compound & symmetry & case & method & result \\
\hline
YZn$_3$N$_3$ & No. 194 & Si replacing N (6-fold site), x_Si = 16.7% & HSE06 hybrid DFT & calculated highest occupied to lowest unoccupied eigenvalue gap 0.000 eV \\
MnFe$_7$ & No. 139 & (100) surface plane, 9.9 Å thick film & HSE06 hybrid DFT & calculated band gap 0.00 eV \\